Simulation summary

Pb3Ti2SnO9 (lead titanium tin oxide) (space group #123) was studied in PBEsol+U (remark: doubtful), where its harmonic average of the effective mass of holes over crystal directions equals 0.477 m0. Within GGA-PBEsol, CaPbZrTiO6 (space group #25) is found to have an E_form of -2.84 eV atom⁻¹. Within HSE06@PBE, CsGeClI2 (space group #47) is found to have a computed electronic band gap of 2.58 eV. Within DFT-LDA, W3TaS4Se4 (space group P3m1) is found to have a density of states within about 0.4 eV of the Fermi energy of 0.189 states/eV per atom. Within GGA-PBE, YCr4B4 (space group Ccce) is found to have a highest spin magnetic moment among all atomic sites of 1.090 μB. Within MACE-MPA-0 (machine-learned potential), Ga2Al2PAs3 (space group Cm) (+1% uniaxial strain along [100]) is found to have a strain energy per atom of 0.852 meV atom⁻¹ and a stress along the uniaxial loading direction (positive for tension) of 1.197 GPa. Within SevenNet-l3i5 (machine-learned potential), KScZr2O6 (potassium scandium zirconium oxide) (space group #38) is found to have an E_form of -2.98 eV atom⁻¹. Within GGA-PBE, Tb2Co2In (space group P4/mbm) (remark: 4f levels left out) is found to have a computed Eg sampled on the k-grid (possibly larger than the full-zone gap, set to 0 when less than 0.1 eV) of 0.00 eV.